CsNaMnO2 (Cccm) by PBE+U -> V/N 18.2 Å^3/atom
Cu2Te (F-43m) by GGA-PBE -> crystallographic density D_x 7.571 g/cm3, average nearest-neighbor distance 2.628 Å, lattice parameter a 6.068 Å, avg. NN distance at the Te site (4 neighbors) 2.628 Å; vs measured: Cu2Te (phase not stated): density = 7.27 g/cm³